Calculated properties

Compound	Symmetry	Theory	Result
Ba2LaReO6	Fm-3m, cubic	r²SCAN	5d-projected electron count per Re site in the occupied bands 4.2; Re 5d-band center vs. EF (occupied states) -5.01 eV; 2p-projected electron count per O site in the occupied bands 4.9; O 2p-band center vs. EF (occupied states) -4.33 eV
Na4U3TiN8	C2, monoclinic	r²SCAN	6d-projected electron count per U site in the occupied bands 1.8; normalized first moment of the occupied U 6d projected density of states about the VBM -3.83 eV; 5f-projected electron count per U site in the occupied bands 2.6; normalized first moment of the occupied U 5f projected density of states about the VBM -1.91 eV; 3d-projected electron count per Ti site in the occupied bands 2.1; normalized first moment of the occupied Ti 3d projected density of states about the VBM -3.24 eV
PbV2(P2O7)2	P-1, triclinic	r2SCAN+U	6s-projected electron count per Pb site in the occupied bands 1.9; normalized first moment of the occupied Pb 6s projected density of states about the VBM -6.91 eV; 6p-projected electron count per Pb site in the occupied bands 0.7; normalized first moment of the occupied Pb 6p projected density of states about the VBM -5.27 eV; 3d-projected electron count per V site in the occupied bands 3.0; normalized first moment of the occupied V 3d projected density of states about the VBM -2.39 eV
Ta2MoPd	P4/mmm	r²SCAN	5d-projected electron count per Ta site in the occupied bands 3.8; Ta 5d-band center vs. EF (occupied states) -2.70 eV; 4d-projected electron count per Mo site in the occupied bands 5.4; Mo 4d-band center vs. EF (occupied states) -2.54 eV; 4d-projected electron count per Pd site in the occupied bands 9.1; Pd 4d-band center vs. EF (occupied states) -4.10 eV
CsK2Fe3(P2O7)2Cl	P-1, triclinic	r2SCAN+U	5p-projected electron count per Cs site in the occupied bands 6.0; normalized first moment of the occupied Cs 5p projected density of states about the VBM -8.00 eV; 3p-projected electron count per K site in the occupied bands 6.0; normalized first moment of the occupied K 3p projected density of states about the VBM -12.51 eV; 3d-projected electron count per Fe site in the occupied bands 6.2; normalized first moment of the occupied Fe 3d projected density of states about the VBM -3.40 eV
La4Pd10In21	C2/m	r²SCAN	5s-projected electron count per In site in the occupied bands 1.1; In 5s-band center vs. EF (occupied states) -5.70 eV; 5p-projected electron count per In site in the occupied bands 2.0; In 5p-band center vs. EF (occupied states) -3.12 eV
Mg14CuSn	P-6m2	r²SCAN	3d-projected electron count per Cu site in the occupied bands 9.9; Cu 3d-band center vs. EF (occupied states) -2.84 eV; 5s-projected electron count per Sn site in the occupied bands 1.9; Sn 5s-band center vs. EF (occupied states) -7.57 eV; 5p-projected electron count per Sn site in the occupied bands 4.2; Sn 5p-band center vs. EF (occupied states) -3.03 eV
Rh4Ge3Sb	Pm, monoclinic	r²SCAN	4d-projected electron count per Rh site in the occupied bands 8.4; Rh 4d-band center vs. EF (occupied states) -2.67 eV; 4s-projected electron count per Ge site in the occupied bands 1.4; Ge 4s-band center vs. EF (occupied states) -8.88 eV; 4p-projected electron count per Ge site in the occupied bands 2.6; Ge 4p-band center vs. EF (occupied states) -3.60 eV
Y3Pd2Ag2	Cmmm, orthorhombic	r²SCAN	4d-projected electron count per Y site in the occupied bands 2.0; Y 4d-band center vs. EF (occupied states) -2.18 eV; 4d-projected electron count per Pd site in the occupied bands 9.3; Pd 4d-band center vs. EF (occupied states) -3.41 eV; 4d-projected electron count per Ag site in the occupied bands 9.7; Ag 4d-band center vs. EF (occupied states) -5.10 eV
Mn4Fe2Sb3	P-4m2, tetragonal	r²SCAN	3d-projected electron count per Mn site in the occupied bands 5.6; Mn 3d-band center vs. EF (occupied states) -3.59 eV; 3d-projected electron count per Fe site in the occupied bands 6.9; Fe 3d-band center vs. EF (occupied states) -2.63 eV; 5s-projected electron count per Sb site in the occupied bands 1.7; Sb 5s-band center vs. EF (occupied states) -10.41 eV
MgIn3Ga2	C2/m, monoclinic	r²SCAN	4p-projected electron count per Ga site in the occupied bands 2.3; Ga 4p-band center vs. EF (occupied states) -3.59 eV
Sc2AuZn	P4/mmm, tetragonal	r²SCAN	3d-projected electron count per Sc site in the occupied bands 2.0; Sc 3d-band center vs. EF (occupied states) -2.01 eV; 5d-projected electron count per Au site in the occupied bands 9.5; Au 5d-band center vs. EF (occupied states) -5.29 eV; 3d-projected electron count per Zn site in the occupied bands 9.9; Zn 3d-band center vs. EF (occupied states) -7.37 eV